PET-OMat-S (machine-learned potential) gives titanium vanadium carbide (Ti$_{5}$VC$_{2}$) (Pm) an incompressibility of 134 GPa.
TPSS gives double perovskite Ca$_{2}$MgWO$_{6}$ a photon energy at which the absorption coefficient reaches 10 μm⁻¹ of 3.764 eV, a reflectance at 589 nm of 16.18 %, an index of refraction n for 589 nm light of 2.346, a 589 nm extinction coefficient of 0.000, an index of refraction n for 193 nm light of 1.510 and a 193 nm extinction coefficient of 0.362.
MACE-MPA-0 (machine-learned potential) predicts that indium gallium phosphide (In$_{6}$GaP$_{7}$) (R3) has a formation energy per atom of -0.25 eV atom⁻¹.
DFT-PBEsol gives LiBSe$_{2}$ (I$\bar{4}$2d) (-1.5% uniaxial deformation along [001]) a computed direct gap E$_{g}$,dir of 1.770 eV.
DFT-PBEsol gives barium scandium carbide (Ba$_{2}$ScC$_{4}$) (I4/mmm) a volume of 19.1 Å^3/atom.
AM05 predicts that ordered ZnS$_{0.25}$Se$_{0.75}$ (Amm2) (-1% uniaxial deformation along [010]) has a computed E$_{g}$ of 1.56 eV.
DFT-PBEsol predicts that lutetium nickel phosphide (LuNiP$_{2}$) (P4/nmm) has a formation energy per atom of -1.04 eV atom⁻¹.
DFT (r2SCAN) predicts that Ag2ZnSiSe2Te2 (C2) (+1% uniaxial strain along [100]) has a largest Ag–ligand distance in the first coordination shell of 2.768 Å and a mean lateral strain ε$_{lat}$ of -0.387 %.
DFT (r2SCAN) gives Al$_{4}$B$_{3}$P$_{3}$As$_{4}$ (R3m) a formation energy per atom of -0.19 eV atom⁻¹.
DFT (LDA) gives W$_{2}$ZrS$_{5}$Te (P3m1) a density of states within about 0.2 eV of the Fermi energy of 0.236 states/eV per atom.
hybrid DFT (HSE06) gives AgPSe (Pnma) ((001) in-plane biaxial strain of +0.8%) a computed E$_{g}$ of 0.00 eV.
PBEsol+SOC gives lithium cobalt chloride (LiCoCl$_{3}$) (Cmc2$_{1}$) (ferromagnetically ordered) a largest on-site spin moment of 2.421 μ_B and a largest orbital moment magnitude on any atom of 0.176 μ_B.